{"compound": "cubic CaGeO₃ perovskite", "space_group": "Pm3̄m", "method": "r2SCAN+rVV10", "density [g/cm³]": 5.17, "energy above the lowest-energy combination of other phases [meV atom⁻¹]": 94, "cohesive energy E_c [eV atom⁻¹]": 5.47, "experiment": "CaGeO3 (perovskite, Pnma): density = 5.17 g/cm³"}
{"compound": "Ti6N5", "space_group": "P63/mcm", "method": "r²SCAN", "E_form [eV atom⁻¹]": -1.68}
{"compound": "Fe₂MnSn", "space_group": "P4/mmm", "system": "(221) surface", "method": "r²SCAN", "E_surf [J/m²]": 1.40}
{"compound": "ZnAl₂As₂Te", "space_group": "Cmc2₁", "method": "r²SCAN", "shear modulus [GPa]": 36, "E [GPa]": 90}
{"compound": "Al2SnSe4", "space_group": "C2/c", "method": "r2SCAN+rVV10", "V/N [Å³ per atom]": 26.5}
{"compound": "Ce₂MnN₃", "space_group": "Immm", "method": "r2SCAN+rVV10", "density [g/cm³]": 7.68, "energy above the lowest-energy combination of other phases [meV atom⁻¹]": -109, "cohesive energy E_c [eV atom⁻¹]": 5.97, "density of states at the Fermi level [per eV per atom]": 0.68}
{"compound": "CsYTe₄", "space_group": "I4/mcm", "method": "HSE", "calculated bandgap [eV]": 0.69}
{"compound": "Hf₅Si₃", "space_group": "I4/mcm", "method": "r²SCAN", "shear modulus [GPa]": 62, "E [GPa]": 163}
{"compound": "ScHf₂Ti₆N₉", "space_group": "R3̄m", "system": "(011̄8) surface", "method": "RPBE", "RPBE adsorption energy of H [eV]": -0.86}
{"compound": "W₃₅C₃₇", "space_group": "P6̄m2", "method": "r²SCAN", "E_form [eV atom⁻¹]": -0.11}
{"compound": "Mg2SnSiP4", "space_group": "I-4", "system": "(102) surface", "method": "r2SCAN+rVV10", "E_surf [J/m²]": 0.98}
{"compound": "FeSiO3", "space_group": "C2/c", "method": "r2SCAN+U", "magnetization M [Bohr magnetons per atom]": 0.00}
{"compound": "Sc₃Ni", "space_group": "Pnma", "system": "(101) surface, no spin", "method": "r²SCAN", "WF [eV]": 3.08}
{"compound": "Ni3CoTe8", "space_group": "C2/m", "method": "r²SCAN", "magnetization M [Bohr magnetons per atom]": 0.00}
{"compound": "perovskite SrHfS3", "space_group": "Pnma", "method": "r2SCAN+rVV10", "V/N [Å³ per atom]": 23.0}
{"compound": "Ta₂TcB₂", "space_group": "P4/mbm", "system": "(201) surface", "method": "RPBE", "RPBE E_ads(N₂, molecular) [eV]": -0.41}
{"compound": "Zn₄GeTe₅", "space_group": "I4̄", "system": "hydrogen at an interstitial site (Hᵢ)", "method": "r2SCAN+rVV10, against HSE06's band edges", "energy of the defect's acceptor level (E_VBM = 0) [eV]": 0.53, "deepest defect energy level (above the VBM or below the CBM, whichever is closer) [eV]": 0.53, "H⁺ interstitial formation energy at the valence band edge [eV]": 1.31}
{"compound": "CdS₂", "space_group": "Pnnm", "method": "r2SCAN+rVV10", "shear modulus [GPa]": 22, "E [GPa]": 60}
{"compound": "Bi2CdZnO4BrCl", "space_group": "Pm", "system": "(100) surface", "method": "r2SCAN+rVV10", "E_surf [J/m²]": 0.43}
{"compound": "Ta2C", "space_group": "P63mc", "method": "GGA-PBEsol", "magnetization M [Bohr magnetons per atom]": 0.00}
{"compound": "Al₄SiCN₄", "space_group": "R3m", "system": "substitutional beryllium impurity at the aluminum site (BeAl)", "method": "the study of a defect (r2SCAN, against HSE06's band edges)", "formation energy of the defect with the Fermi level at mid-gap, under growth conditions that favour it [eV]": 1.16}
{"compound": "Ni₆Ga₂O₉", "space_group": "R3̄", "method": "r2SCAN+U", "density [g/cm³]": 6.50}
{"compound": "CdInO(OH)₂F", "space_group": "Cm", "method": "r2SCAN+rVV10", "density [g/cm³]": 5.28, "energy above the lowest-energy combination of other phases [meV atom⁻¹]": 102, "cohesive energy E_c [eV atom⁻¹]": 3.84}
{"compound": "TaNi6Be", "space_group": "Fm-3m", "system": "(100) surface", "method": "r²SCAN", "E_surf [J/m²]": 2.63}